Computed values

L10 silver antimony telluride by r2SCAN+rVV10 => interband part of Im ε(ω) at a photon energy of 3 eV 4.4, interband part of Im ε(ω) at a photon energy of 5 eV 4.3